(011) BaAu2SnS4 surface (C2221), top layer AuS2, then 2 S / r2SCAN+rVV10 / isotropic surface stress f (tensile positive) 0.9 N/m
trisodium hexahydroaluminate (Na3AlH6) (P21/c), (010) surface plane, top layer H, then H and NaH / r2SCAN / isotropic surface stress f (tensile positive) 0.2 N/m
strontium disulfide (SrS2) (I4/mcm), (112) surface plane, top layer S, then Sr2S2 / r2SCAN / isotropic surface stress f (tensile positive) 0.6 N/m
(110) Y2Ni2In surface (P4/mbm), top layer a half layer of In, then Y / r2SCAN / isotropic surface stress f (tensile positive) 0.9 N/m
BaLa2PtO5 (P4/mbm), (100) surface, ending in La over 2 O / r2SCAN (remark: The ionisation energy lies outside the usual range, so it may be wrong) / isotropic surface stress f (tensile positive) 0.4 N/m
(10-10) La3TiSb5 surface (P63/mcm), top layer La, then Sb / r2SCAN+rVV10 / isotropic surface stress f (tensile positive) 0.5 N/m
(111) SbP2O6 surface (Cmcm), top layer a half layer of O, then PO / r2SCAN / isotropic surface stress f (tensile positive) 1.4 N/m
(111) Ni2MnGa surface (Fm-3m), top layer a half layer of Mn, then Ni / r2SCAN / isotropic surface stress f (tensile positive) 1.6 N/m
(100) Ag2GeTe2S surface (Cmc21), top layer Te, then Ag / r2SCAN+rVV10 / isotropic surface stress f (tensile positive) 0.3 N/m
(0001) trigonal dititanium carbide surface (R-3m), top layer Ti, then C / r2SCAN / isotropic surface stress f (tensile positive) 0.9 N/m
BiRhGeO6 (P-31c), (10-12) surface, ending in 2 O over 2 O and RhGe / r2SCAN / isotropic surface stress f (tensile positive) -0.3 N/m
(100) LaAgIn5 surface (P4/mmm), top layer a half layer of In, then LaAgIn2 / r2SCAN / isotropic surface stress f (tensile positive) 1.1 N/m
(101) PrMn2Si2 surface (I4/mmm), top layer a half layer of Pr, then Mn / r2SCAN / isotropic surface stress f (tensile positive) 0.3 N/m
(001) PrZnSbO surface (P4/nmm), top layer a half layer of Zn, then Sb / r2SCAN (remark: 4f levels left out) / isotropic surface stress f (tensile positive) -0.3 N/m
(10-11) YbMg2Bi2 surface (P-3m1), top layer Mg, then Bi / r2SCAN+rVV10 / isotropic surface stress f (tensile positive) 0.4 N/m
(001) CaPdPt2O6 surface (Cmmm), top layer a half layer of Pt2O2, then CaPdO4 / r2SCAN / isotropic surface stress f (tensile positive) 0.2 N/m
(010) Ca2IrO4 surface (Cmmm), top layer a half layer of IrO2, then O / r2SCAN / isotropic surface stress f (tensile positive) 0.9 N/m
Hf2Cr2C3 (C2/m), (100) surface, ending in half a plane of C over Hf / r2SCAN / isotropic surface stress f (tensile positive) -0.7 N/m
Pt4Zn3Al (I4/mmm), (101) surface, ending in half a plane of Zn over Pt, Zn, Pt and Al / r2SCAN / isotropic surface stress f (tensile positive) 2.7 N/m
(010) Y2Sc3Rh2 surface (C2/m), top layer Y2Sc3Rh2, then Y2Sc3Rh2 / r2SCAN / isotropic surface stress f (tensile positive) 1.6 N/m
(100) Ga4BiAs3 surface (P-43m), top layer a half layer of BiAs, then 2 Ga / r2SCAN+rVV10 / isotropic surface stress f (tensile positive) 1.5 N/m
(110) Heusler Ru2TiSn surface (Fm-3m), top layer Ru2TiSn, then Ru2TiSn / r2SCAN / isotropic surface stress f (tensile positive) 3.0 N/m
(10-1) CaYCuTe3 surface (P21/m), top layer Ca, then Te / r2SCAN+rVV10 / isotropic surface stress f (tensile positive) -0.6 N/m
TaIr (Pmma), (001) surface, ending in Ir over 2 Ta / r2SCAN / isotropic surface stress f (tensile positive) 2.0 N/m
(20-1) V5Se4 surface (C2/m), top layer Se, then V / r2SCAN / isotropic surface stress f (tensile positive) 0.5 N/m
(101) tetragonal Mn3Ge surface, top layer a half layer of Mn, then Mn and Ge / r2SCAN / isotropic surface stress f (tensile positive) 0.0 N/m
(001) Nb5Cu4Si4 surface (I4/m), top layer Nb5Cu4Si4, then Nb5Cu4Si4 / r2SCAN / isotropic surface stress f (tensile positive) 2.6 N/m
(110) B1 thorium monocarbide surface, top layer a half layer of ThC, then ThC / r2SCAN / isotropic surface stress f (tensile positive) 1.1 N/m
(001) NbNiAs surface (Pnma), top layer Nb, then As / r2SCAN / isotropic surface stress f (tensile positive) 2.8 N/m
(10-1) NaPTeO5 surface (P-1), top layer Na, then O / r2SCAN / isotropic surface stress f (tensile positive) 0.0 N/m
(001) CaMnSi surface (P4/nmm), top layer Ca, then Si / r2SCAN / isotropic surface stress f (tensile positive) 1.0 N/m
(10-1) MgVN2 surface (P2/c), top layer MgVN2, then MgVN2 / r2SCAN / isotropic surface stress f (tensile positive) 4.3 N/m